Simulation summary

With a mean-field microkinetic model on r2SCAN+rVV10//rev-vdW-DF2 (worse than guessing on published processes), we obtain for thermal atomic layer deposition of CoSi₂ from Co(CO)₃(NO), followed by Si₂Cl₆ and then H₂, on the Si-terminated CoSi₂(111) surface (doses: 10 Pa for 2 s then 100 Pa for 10 s then 100 Pa for 10 s, with 5 s purges) (remark: this model missed its lab check; the model has no sink for the precursor's carbon, so any that stays limits growth; no growth of CoSi2, with solid Si3N4 favoured; that may be false, as this functional puts deposition too far uphill; not yet steady) a net Co atom uptake per ALD cycle at 300 °C of 0.064 atoms/nm² and a net Si atom uptake per ALD cycle at 300 °C of 0.064 atoms/nm². With a mean-field microkinetic model on r2SCAN+rVV10//rev-vdW-DF2 (worse than guessing on published processes), we obtain for thermal ALD of CoSi on Co/Si-terminated CoSi(100) using Co₂(CO)₈, SiCl₄ and H₂ in sequence (doses: 10 Pa for 2 s then 100 Pa for 10 s then 100 Pa for 10 s, with 5 s purges) (remark: this model missed its lab check; growth from the precursor alone may be false; the model has no sink for the precursor's carbon, so any that stays limits growth; the slab's lower magnetic state isn't used; no growth of CoSi, with solid C favoured; that may be false, as this functional puts deposition too far uphill) a net Co atom uptake per ALD cycle at 100 °C of 0.00 atoms/nm² and a net Si atom uptake per ALD cycle at 100 °C of 0.00 atoms/nm².